Formula  experimental value  Theory  Computed band gap [eV]
zinc blende indium phosphide  band gap 1.35 eV (300 K)  HSE06 hybrid DFT  1.42